Crystal & Symmetry & Case & Functional & Remark & Result \\
\hline
TiWCB & No. 160 & using the TiWCN cell parameters & GGA-PBEsol & - & average nearest-neighbor distance 2.135 Å; average of the 6 shortest interatomic distances from the B site 2.166 Å \\
Pb3CdS4 & Pmmm & - & r2SCAN meta-GGA & - & theoretical band gap 0.33 eV \\
MoAl2 & No. 123 & biaxially strained by +1.5% in the (001) plane, cell otherwise fixed & EAM (force field) & - & lowest zone-center optical phonon frequency (negative if imaginary) -44.58 1/cm \\
NaAgCl2 & No. 123 & - & MACE-MPA-0+D3(BJ) (machine-learned potential) & without LO-TO splitting & ω_max(Γ) 194 1/cm \\